| Formula | Space group | System | Functional | Remark | Result |
|---|---|---|---|---|---|
| GdYIr3Ga | R3m, #160 | - | r²SCAN | - | mean density of states in a window of roughly ±0.2 eV centred on EF 0.519 states/eV per atom; near-EF spin polarization 3.06 %; G_Hill 64.54 GPa; Young's modulus (Voigt–Reuss–Hill average) 172.2 GPa; single-crystal elastic constant C11 293.2 GPa; single-crystal elastic constant C12 102.9 GPa |
| ZrTaSi | I4/mmm, #139 | - | HISS | - | mean density of states in a window of roughly ±0.2 eV centred on EF 0.305 states/eV per atom |
| SrCuGaN | P4/nmm | - | optB88-vdW | doubtful | mean density of states in a window of roughly ±0.2 eV centred on EF 0.294 states/eV per atom |
| ZrFeNiSi2 | I-4m2, #119 | - | HSE | - | mean density of states in a window of roughly ±0.2 eV centred on EF 0.313 states/eV per atom; G_Hill 125.6 GPa; Young's modulus (Voigt–Reuss–Hill average) 310.7 GPa; single-crystal elastic constant C11 342.6 GPa; single-crystal elastic constant C12 129.2 GPa; single-crystal elastic constant C13 118.0 GPa |
| Ta5Ni2 | I4/mmm, #139 | - | HSE | - | mean density of states in a window of roughly ±0.2 eV centred on EF 0.736 states/eV per atom |
| Sc4As3S | Cmmm, #65 | -2% biaxial strain in the (001) plane | r²SCAN | - | mean density of states in a window of roughly ±0.2 eV centred on EF 0.226 states/eV per atom; energy relative to the unstrained structure 10.43 meV atom⁻¹; average in-plane normal stress (+ tensile, − compressive) -4.339 GPa |
| SnTiGe2Te2 | P4mm | -1.2% uniaxial strain along [001] | HSE | - | mean density of states in a window of roughly ±0.2 eV centred on EF 0.311 states/eV per atom; energy relative to the unstrained structure 0.887 meV atom⁻¹; tension-positive uniaxial stress -1.046 GPa |
| Sb4AlNAs4 | I-4, #82 | - | GGA-PBEsol | - | mean density of states in a window of roughly ±0.2 eV centred on EF 0.201 states/eV per atom |
| TaP2 | P6/mmm, #191 | - | LDA | - | mean density of states in a window of roughly ±0.2 eV centred on EF 0.623 states/eV per atom; average Fermi velocity 6.580 10⁵ m/s |
| Cu3Sn | P6_3/mmc, #194 | +3% biaxial strain in the (11-20) plane | r²SCAN | - | mean density of states in a window of roughly ±0.2 eV centred on EF 0.273 states/eV per atom; energy relative to the unstrained structure 10.69 meV atom⁻¹; average in-plane normal stress (+ tensile, − compressive) 4.295 GPa |
| ordered Sn0.25Si0.75 | Cmcm, #63 | -1% biaxial strain in the (001) plane | AM05 | - | mean density of states in a window of roughly ±0.2 eV centred on EF 0.126 states/eV per atom |
| In2GaAs2Sb | P-3m1, #164 | +3.38% shear strain between [0001] and [1-100] | GGA-PBEsol | - | mean density of states in a window of roughly ±0.2 eV centred on EF 0.470 states/eV per atom; energy relative to the unstrained structure 2.759 meV atom⁻¹; shear stress component 1.248 GPa |
| Y2AlSi2 | Immm | -1% biaxial strain in the (001) plane | GGA-PBEsol | - | mean density of states in a window of roughly ±0.2 eV centred on EF 0.469 states/eV per atom; energy relative to the unstrained structure 2.333 meV atom⁻¹; average in-plane normal stress (+ tensile, − compressive) -1.907 GPa |
| LaCoIn5 | P4/mmm, #123 | - | r²SCAN | - | mean density of states in a window of roughly ±0.2 eV centred on EF 0.379 states/eV per atom |
| SrCa2Zn2 | Cmmm, #65 | - | PBEsol+SOC | - | mean density of states in a window of roughly ±0.2 eV centred on EF 0.910 states/eV per atom |
| CaPdAuGa2 | I-4m2 | - | GGA-PBEsol | - | mean density of states in a window of roughly ±0.2 eV centred on EF 0.456 states/eV per atom; orientationally averaged unscreened plasma frequency 5.901 eV; in-plane Drude plasma frequency 6.043 eV; Drude ħω_p (c-axis component) 5.608 eV; (ρλ)_avg over directions 10.97 10⁻¹⁶ Ω m²; (ρλ)_ab 10.17 10⁻¹⁶ Ω m² |
| GdPd2In | Fm-3m | +2% biaxial strain in the (001) plane | HSE | - | mean density of states in a window of roughly ±0.2 eV centred on EF 0.482 states/eV per atom; near-EF spin polarization -4.39 %; maximum local spin moment 7.125 μ_B; energy relative to the unstrained structure 7.198 meV atom⁻¹; average in-plane normal stress (+ tensile, − compressive) 2.598 GPa |
| Co2HfSi2 | I4/mmm, #139 | +0.75% biaxial strain in the (100) plane | GGA-PBEsol | - | mean density of states in a window of roughly ±0.2 eV centred on EF 0.500 states/eV per atom; energy relative to the unstrained structure 1.564 meV atom⁻¹; average in-plane normal stress (+ tensile, − compressive) 2.643 GPa |
| Pt2Rh3Al5 | P4/mmm, #123 | - | HSE | - | mean density of states in a window of roughly ±0.2 eV centred on EF 0.334 states/eV per atom |
| MgPt6Ga | P4/mmm | - | HSE | - | mean density of states in a window of roughly ±0.2 eV centred on EF 0.535 states/eV per atom |
| YPt3P | P4mm, #99 | -2% biaxial strain in the (001) plane | MS-PBEl | - | mean density of states in a window of roughly ±0.2 eV centred on EF 0.365 states/eV per atom; energy relative to the unstrained structure 13.75 meV atom⁻¹; average in-plane normal stress (+ tensile, − compressive) -6.698 GPa |
| HfTiMnRu | P4mm | - | r²SCAN+SOC | - | mean density of states in a window of roughly ±0.2 eV centred on EF 0.553 states/eV per atom; maximum local spin moment 1.524 μ_B; magnitude of the largest atomic orbital magnetic moment 0.023 μ_B |
| Sb3AlN3P | P3m1, #156 | on the lattice of In3AlN3P | HSE | - | mean density of states in a window of roughly ±0.2 eV centred on EF 0.255 states/eV per atom |
| Y3AsTe2 | P-3m1 | +0.75% biaxial strain in the (0001) plane | TM | - | mean density of states in a window of roughly ±0.2 eV centred on EF 0.449 states/eV per atom; energy relative to the unstrained structure 0.887 meV atom⁻¹; average in-plane normal stress (+ tensile, − compressive) 0.687 GPa |
| NiCu3Mg2 | P-3m1, #164 | - | OFR2 | - | mean density of states in a window of roughly ±0.2 eV centred on EF 0.526 states/eV per atom |
| PbGe4C | P3m1, #156 | - | LDA (VWN) | - | mean density of states in a window of roughly ±0.2 eV centred on EF 0.263 states/eV per atom |
| Ti6GeSi2 | P-62m, #189 | - | r²SCAN | - | mean density of states in a window of roughly ±0.2 eV centred on EF 0.567 states/eV per atom |
| CdAg3 | P-6m2, #187 | - | r²SCAN | - | mean density of states in a window of roughly ±0.2 eV centred on EF 0.274 states/eV per atom; orientationally averaged unscreened plasma frequency 8.504 eV; in-plane Drude plasma frequency 8.266 eV; Drude ħω_p (c-axis component) 8.960 eV; (ρλ)_avg over directions 9.501 10⁻¹⁶ Ω m²; (ρλ)_ab 9.649 10⁻¹⁶ Ω m² |
| Zr2CoIr3In2 | C222, #21 | +3% biaxial strain in the (010) plane | GGA-PBEsol | - | mean density of states in a window of roughly ±0.2 eV centred on EF 0.429 states/eV per atom; near-EF spin polarization 15.58 %; maximum local spin moment 0.668 μ_B; energy relative to the unstrained structure 16.78 meV atom⁻¹; average in-plane normal stress (+ tensile, − compressive) 3.540 GPa |
| La2GaTe | Cmcm, #63 | - | LDA | - | mean density of states in a window of roughly ±0.2 eV centred on EF 0.832 states/eV per atom |
| Pb2MgSn2S5 | R-3m, #166 | - | r²SCAN+SOC | - | mean density of states in a window of roughly ±0.2 eV centred on EF 0.030 states/eV per atom |
| B2 TiRu | Pm-3m | -3% uniaxial strain along [111] | WC | - | mean density of states in a window of roughly ±0.2 eV centred on EF 0.256 states/eV per atom; average Fermi velocity 7.216 10⁵ m/s |